According to ωB97M-V/SMD//B3LYP-D4, the third intermediate in the aqueous cleavage of the Si-N bond of Si(NH2)(OH)2-N(SiH3)2 (a cluster model of silicon nitride) by OH⁻ (3 further explicit waters, etchant at 1 mol/L, associative path; at this point: adduct) has a WBI of the Si–N bond to the leaving group of 0.58, an IAO charge on the central Si atom of 1.78 e and an IAO-derived partial atomic charge on the N being displaced of -1.33 e. According to ωB97M-V/SMD//B3LYP-D4, the fifth transition state in the aqueous cleavage of the Si-N bond of Si(NH2)2F-NHSiH3 (a cluster model of silicon nitride) by H2O2 (keeping its O-O bond) (3 further explicit waters, etchant at 1 mol/L, associative path; at this point: Si-O forms) has a WBI of the Si–N bond to the leaving group of 0.74, an IAO charge on the central Si atom of 1.85 e, an IAO-derived partial atomic charge on the N being displaced of -1.21 e and a WBI of the forming Si–O bond of 0.06. According to ωB97M-V/SMD//B3LYP-D4, the first intermediate of Si-N bond cleavage by NH$_{3}$ in the silicon nitride cluster model Si(NH$_{2}$)$_{2}$(OH)-NHSiH$_{3}$ in water (3 further explicit waters, etchant at 1 mol/L, associative path; at this point: adduct) has a WBI of the Si–N bond to the leaving group of 0.74, an IAO charge on the central Si atom of 1.72 e and an IAO-derived partial atomic charge on the N being displaced of -1.18 e. According to ωB97M-V/SMD//B3LYP-D4, TS3 for Si–N bond cleavage in Si(NH$_{2}$)$_{3}$-N(CH$_{3}$)SiH$_{3}$ (SiCN cluster model) by aqueous OH⁻ (3 further explicit waters, etchant at 1 mol/L, associative path; at this point: H transfer) has a WBI of the Si–N bond to the leaving group of 0.48, an IAO charge on the central Si atom of 1.70 e and an IAO-derived partial atomic charge on the N being displaced of -0.86 e. At the ωB97M-V/SMD//B3LYP-D4 level, the second intermediate in the aqueous cleavage of the Si-N bond of Si(NH2)3-NHSiH3 (a cluster model of silicon nitride) by water (3 further explicit waters, in pure water, associative path; at this point: adduct) shows a WBI of the Si–N bond to the leaving group of 0.38, an IAO charge on the central Si atom of 1.73 e, an IAO-derived partial atomic charge on the N being displaced of -0.93 e and a Si-O WBO (newly formed bond) of 0.73. At the ωB97M-V/SMD//B3LYP-D4 level, the first transition state in the aqueous cleavage of the Si-N bond of Si(NHSiH3)3-NH2 (a cluster model of silicon nitride) by two HF (3 further explicit waters, etchant at 1 mol/L, its parts already together, associative path; at this point: Si-F forms) shows a WBI of the Si–N bond to the leaving group of 0.53, an IAO charge on the central Si atom of 1.74 e, an IAO-derived partial atomic charge on the N being displaced of -0.77 e and a WBI of the forming Si–F bond of 0.16. According to ωB97M-V/SMD//B3LYP-D4, the second intermediate in the aqueous cleavage of the Si-N bond of Si(OPO(OH)2)(OH)2-NHSiH3 (a cluster model of nitride in phosphoric acid) by F⁻ (3 further explicit waters, etchant at 1 mol/L, associative path; at this point: adduct) has a WBI of the Si–N bond to the leaving group of 0.40, an IAO charge on the central Si atom of 1.90 e, an IAO-derived partial atomic charge on the N being displaced of -0.95 e and a Si-F WBO (newly formed bond) of 0.52. At the ωB97M-V/SMD//B3LYP-D4 level, the third intermediate in the aqueous cleavage of the Si-N bond of Si(NH2)3-NH2 (a cluster model of silicon nitride) by water (helped by HF) (3 further explicit waters, etchant at 1 mol/L, associative path; at this point: adduct) shows a WBI of the Si–N bond to the leaving group of 0.38, an IAO charge on the central Si atom of 1.72 e, an IAO-derived partial atomic charge on the N being displaced of -0.77 e and a Si-O WBO (newly formed bond) of 0.54. At the ωB97M-V/SMD//B3LYP-D4 level, the intermediate in the aqueous cleavage of the Si-N bond of Si(OH)3-NHBH2 (a cluster model of SiBN) by acid hydrolysis with H3O⁺ (3 further explicit waters, etchant at 1 mol/L, associative path; at this point: adduct) shows a WBI of the Si–N bond to the leaving group of 0.38, an IAO charge on the central Si atom of 1.88 e and an IAO-derived partial atomic charge on the N being displaced of -0.83 e. At the ωB97M-V/SMD//B3LYP-D4 level, the sixth intermediate in the aqueous cleavage of the Si-N bond of Si(NH2)F2-NH2 (a cluster model of silicon nitride) by F⁻ (3 further explicit waters, etchant at 1 mol/L, associative path; at this point: adduct) shows a WBI of the Si–N bond to the leaving group of 0.43, an IAO charge on the central Si atom of 1.89 e, an IAO-derived partial atomic charge on the N being displaced of -0.75 e and a Si-O WBO (newly formed bond) of 0.76. At the ωB97M-V/SMD//B3LYP-D4 level, the third transition state in the aqueous cleavage of the Si-N bond of SiH(OH)2-NHSiH3 (a cluster model of silicon nitride) by F⁻ (3 further explicit waters, etchant at 1 mol/L, associative path; at this point: Si-N breaks and H transfer) shows a WBI of the Si–N bond to the leaving group of 0.16, an IAO charge on the central Si atom of 1.69 e and an IAO-derived partial atomic charge on the N being displaced of -1.00 e. At the ωB97M-V/SMD//B3LYP-D4 level, the third transition state in the aqueous cleavage of the Si-N bond of Si(CH3)(NH2)2-NHSiH3 (a cluster model of SiCN) by water (helped by H3PO4) (3 further explicit waters, etchant at 1 mol/L, associative path; at this point: H transfer) shows a WBI of the Si–N bond to the leaving group of 0.62, an IAO charge on the central Si atom of 1.68 e and an IAO-derived partial atomic charge on the N being displaced of -1.03 e.